Computed values

[r2SCAN] In3Pd5Sr2 [#72]: resistivity times mean free path along worst axis = 29.7 ×10⁻¹⁶ Ω m²